Computed values

Task: estimate the rSCAN result for NbO5Ta [Pm, monoclinic].
Answer: calculated largest energy gap near the Fermi level 2.163 eV and calculated ε(lowest unoccupied) − ε(highest occupied) 2.163 eV

Q: What does r2SCAN give for Au3HfIn3Zr [Fmm2, orthorhombic]?
A: The cell volume per atom is 20 Å3/atom.

Task: estimate the PBEsol result for Ge3Si7Sn2 [P3m1, trigonal].
Answer: lattice parameter a 3.998 angstrom and lattice constant c 19.75 angstrom

Q: What does PBEsol give for the (110) surface of AlGaInPSb2 [C222_1, orthorhombic] (t_film = 17.2 Å)?
A: The CBM depth below vacuum is 3.7 eV.

Q: What does r2SCAN give for the (110) surface of SiO2 [C2221] (4.3 Å film)?
A: The valence band maximum below the vacuum level is 8.8 eV.
Experiment gives SiO2 (amorphous) an ionisation energy of 9.4 eV.

Q: What does PBE+D3 give for the (010) surface of Ge2N2O [Cmc2_1, orthorhombic] (t_film = 5.8 Å)?
A: The calculated energy band gap is 1.6 eV.

Q: What does PBE0@PBE give for Mo4S5SeTe2 [Cm, monoclinic]?
A: The calculated E_g^dir is 2.110 eV.

Q: What does PET-OMAD-S (machine-learned potential) give for AlGa2InN8Sc4 [P2/m, monoclinic] (remark: doubtful: the cell and its end members may not have kept one structure)?
A: The excess enthalpy over a mechanical mixture of P2/m Sc4InAl3N8 and P2/m Sc4InGa3N8 is 1.387 meV/atom.

Q: What does PET-OMat-S (machine-learned potential) give for a nanosheet of SSb2Te2?
A: The highest Γ-point phonon frequency of the simulation cell is 209.4 1/cm.

Q: What does PBE give for the (100) surface of HfNi2Si2 [I4/mmm, tetragonal] (t_film = 3.7 Å)?
A: The DOS within ~0.2 eV of E_F is 0.604 states/eV per atom.

Task: estimate the WC result for a (010) film of NiCu2 (about 11 Å thick).
Answer: calculated energy band gap 0.0 eV

Q: What does HSE06@PBE give for the (11-20) surface of ordered In0.5Ga0.5N [P3m1, trigonal] (t_film = 5.0 Å)?
A: The valence band maximum below the vacuum level is 6.1 eV.